PBEsol predicts that Si: silicon with 2 C, 1 Ge and 1 H added, and 1 Si removed, in charge state −1, structure 19dcee has an E − E_initial of 0.53 eV.